According to r2SCAN meta-GGA, V2N (Pnnm) has an E_f of -1.1 eV atom⁻¹. Experimentally, V2N (P-31m) has a formation enthalpy of -264.5 kJ/mol (298 K).

According to HSE06 hybrid DFT, AlZn4Ag2Si (#187) (remark: doubtful: it includes the strain energy of another functional's geometry) has an E_f of 0.2 eV atom⁻¹.

According to r2SCAN+rVV10, Ti3HfN2 (#38) has an E_f of -1.5 eV atom⁻¹.

At the BLYP level, AlCrBi2O6 (#146) (remark: doubtful: it includes the strain energy of another functional's geometry) shows an E_f of -1.9 eV atom⁻¹.

According to r2SCAN meta-GGA, MoCs2Cl5 (#123) (remark: not the ground state) has an E_f of -1.8 eV atom⁻¹.

According to r2SCAN+rVV10, Mn2Ti8ZrHf (#2) has an E_f of 0.0 eV atom⁻¹.

At the OFR2 level, SnMoHf (#107) shows an E_f of -0.2 eV atom⁻¹.

According to DFT-LDA, MoRb2OBr5 (#107) (remark: doubtful: it includes the strain energy of another functional's geometry) has an E_f of -1.6 eV atom⁻¹.

At the TM level, Al2Sr3S6 (#139) shows an E_f of -1.7 eV atom⁻¹.

At the optB88-vdW level, HgMg3S2Te2 (#156) (remark: doubtful: it includes the strain energy of another functional's geometry) shows an E_f of -1.0 eV atom⁻¹.

According to r2SCAN meta-GGA, Hg3Cd2S2Te3 (#160) has an E_f of -0.4 eV atom⁻¹.

According to rMS-RPBEl, Zn4MoZr (#216) has an E_f of -0.2 eV atom⁻¹.

According to DFT-LDA, Ba2NBr (#166) has an E_f of -1.8 eV atom⁻¹.

According to HSE06 hybrid DFT, Pb3GeTe8 (#89) has an E_f of -0.2 eV atom⁻¹.

According to PET-OMAD-S (machine-learned potential), HfMgN2 (#141) has an E_f of -1.6 eV atom⁻¹.

According to r2SCAN meta-GGA, ZnCd2S3 (#36) has an E_f of -0.9 eV atom⁻¹.

According to DFT (PBEsol), AgRbCl2 (#129) has an E_f of -1.2 eV atom⁻¹.

At the r2SCAN+SOC level, MoTiSi2C4 (#156) shows an E_f of 0.0 eV atom⁻¹.

According to DFT (PBEsol), CuCdTeF (#129) has an E_f of -0.8 eV atom⁻¹.

According to DFT (PBEsol), Mg2PtAg (P4/mmm) has an E_f of -0.5 eV atom⁻¹.

At the PET-OMat-S (machine-learned potential) level, Zr2HfCN2 (#71) shows an E_f of -1.6 eV atom⁻¹.

According to HSE06 hybrid DFT, InAl2NP2 (Cm) has an E_f of -0.6 eV atom⁻¹.

At the DFT (PBEsol) level, Sc2MgO4 (#227) shows an E_f of -3.4 eV atom⁻¹.

At the r2SCAN meta-GGA level, ZrTi2C3 (#71) shows an E_f of -1.0 eV atom⁻¹.

At the MACE-MPA-0 (machine-learned potential) level, Mo3NbW (#160) shows an E_f of -0.1 eV atom⁻¹.

At the r2SCAN+SOC level, GaZn6Y2 (#164) (remark: doubtful: it includes the strain energy of another functional's geometry) shows an E_f of -0.4 eV atom⁻¹.

At the vdW-DF level, Li2Ca2SeTeF2 (#99) shows an E_f of -2.5 eV atom⁻¹.

According to rVV10, Bi4SnO7 (#164) has an E_f of -1.1 eV atom⁻¹.

According to r2SCAN meta-GGA, NbHfCN (#160) has an E_f of -1.3 eV atom⁻¹.

At the DFT-LDA level, Al2ScYN4 (#12) (remark: doubtful: it includes the strain energy of another functional's geometry) shows an E_f of -1.7 eV atom⁻¹.

At the HSE06 hybrid DFT level, HgCdSe2 (#122) shows an E_f of -0.5 eV atom⁻¹.

At the DFT (PBEsol) level, AlHCl (I4/mmm) shows an E_f of -0.2 eV atom⁻¹.